Within r²SCAN, a K dopant on a Ti site in macedonite (PbTiO<sub>3</sub>) is found to have a nearest-neighbour distance d_NN of K (neighbour: O), charge -1 of 2.38 Å, an off-center displacement of K (charge state -1) of 0.33 Å, a nearest-neighbour distance d_NN of K (neighbour: O), charge -3 of 2.32 Å and an off-center displacement of K (charge state -3) of 0.27 Å.
Within HSE06, K on Nb's site in B-Nb2O5 [C2/c] is found to have a nearest-neighbour distance d_NN of K (neighbour: O), charge +4 of 2.41 Å, an off-center displacement of K (charge state +4) of 0.66 Å, a nearest-neighbour distance d_NN of K (neighbour: O), charge +3 of 2.42 Å, an off-center displacement of K (charge state +3) of 0.62 Å, a nearest-neighbour distance d_NN of K (neighbour: O), charge 0 of 2.41 Å and an off-center displacement of K (charge state 0) of 0.68 Å.
K on Sc's site in cubic Sc2O3 [Ia-3] (on the 8a site with 6 O neighbours at a mean 2.12 Å) was studied in HSE06, where its nearest-neighbour distance d_NN of K (neighbour: O), charge -1 equals 2.45 Å, its off-center displacement of K (charge state -1) equals 0.07 Å, its nearest-neighbour distance d_NN of K (neighbour: O), charge -2 equals 2.46 Å and its off-center displacement of K (charge state -2) equals 0.01 Å.
Potassium at an interstitial site (K_i) in hafnium(IV) silicate [No. 141] was studied in HSE06 (remark: this charge state isn't settled), where its nearest-neighbour distance d_NN of K (neighbour: O), charge -3 equals 2.18 Å.